[HSE06 on r2SCAN geometries] amorphous In2O3, O atom (bonded to 4 In; 3.36 Å from the defect) at interstitial H (charge -1; as H on metal; nearest metals In at 2.0 Å, In at 2.1 Å, In at 2.4 Å, In at 2.8 Å and In at 3.3 Å) (remark: such values missed their lab check; a learned potential made the glass; usually not the lowest form at this charge; the sign means little, as η is near 1): oxygen-17 quadrupolar coupling C_Q = 1.38 MHz
[r2SCAN meta-GGA] amorphous gallium-zinc oxide (5:1 Ga:Zn), O atom (bonded to 2 Ga and 1 Zn; 2.49 Å from the defect) at interstitial H (charge -1; as a hydroxyl; nearest metals Ga at 2.3 Å, Zn at 2.4 Å, Ga at 2.6 Å, Ga at 3.1 Å and Zn at 3.2 Å) (remark: such values missed their lab check; a learned potential made the glass; metals trap two of the electrons): oxygen-17 quadrupolar coupling C_Q = -2.29 MHz, quadrupolar asymmetry = 0.83
[HSE06 on r2SCAN geometries] non-crystalline InGaZnO4, O atom (neighbours In at 2.11 Å (which has 6 O), In at 2.11 Å (5 O), In at 2.15 Å (6 O); 2.52 Å from the defect) at an O vacancy holding one H (charge -1; as H on metal; the missing O was bonded to 2 In and 2 Zn; nearest metals Zn at 1.8 Å, Zn at 2.0 Å, In at 2.1 Å, In at 2.6 Å and Zn at 3.8 Å) (remark: such values missed their lab check; a learned potential made the glass; it may ionize in a larger cell; metals trap two of the electrons, and in HSE06 such forms are almost never as stable as charge +1): oxygen-17 quadrupolar coupling C_Q = 5.71 MHz, quadrupolar asymmetry = 0.16
[r2SCAN meta-GGA] In-Ga-Zn oxide (amorphous, 3:1:1 metal atomic ratio), O atom (bonded to 4 In; 3.55 Å from the defect) at an O vacancy holding one H (charge -1; as H on metal; the missing O was bonded to 2 In and 1 Ga; nearest metals In at 2.0 Å, Ga at 2.2 Å, In at 2.3 Å, In at 3.4 Å and Ga at 3.6 Å) (remark: such values missed their lab check; a learned potential made the glass; metals trap two of the electrons, and in HSE06 such forms are almost never as stable as charge +1): oxygen-17 quadrupolar coupling C_Q = 2.96 MHz, quadrupolar asymmetry = 0.46
[HSE06 on r2SCAN geometries] amorphous Ga-Zn oxide (Ga:Zn = 2:1), O atom (bonded to 2 Ga and 1 Zn at 1.81 to 1.99 Å) (the higher in coupling of 2 such), defect-free, quenched sample 6 (remark: such values missed their lab check; a learned potential made the glass; the sign means little, as η is near 1): oxygen-17 quadrupolar coupling C_Q = 4.48 MHz
[HSE06 on r2SCAN geometries] In-Ga-Zn oxide (amorphous, 1:4:1 metal atomic ratio), O atom (bonded to 1 In and 3 Zn at 1.95 to 2.12 Å), quenched structure 4, no defects (remark: such values missed their lab check; a learned potential made the glass): oxygen-17 quadrupolar coupling C_Q = 2.19 MHz
[HSE06 on r2SCAN geometries] amorphous In-Zn oxide (In:Zn = 1:2), O atom (bonded to 4 Zn; 3.40 Å from the defect) at an O vacancy holding one H (charge +1; as H on metal; the missing O was bonded to 2 In and 2 Zn; nearest metals Zn at 1.9 Å, In at 2.1 Å, In at 2.2 Å, Zn at 2.7 Å and Zn at 3.4 Å) (remark: such values missed their lab check; a learned potential made the glass; includes a lasting rearrangement of the glass): oxygen-17 quadrupolar coupling C_Q = -3.45 MHz
[HSE06 on r2SCAN geometries] non-crystalline Ga2O3, O atom (bonded to 3 Ga; 3.12 Å from the defect) at an O vacancy with one H 2.9 Å away (charge -1; as H on metal; the missing O was bonded to 3 Ga; the metals nearest to the vacant site are Ga at 1.3 Å, Ga at 1.6 Å, Ga at 2.6 Å, Ga at 3.5 Å and Ga at 3.5 Å) (remark: such values missed their lab check; a learned potential made the glass; metals trap two of the electrons): oxygen-17 quadrupolar coupling C_Q = 4.75 MHz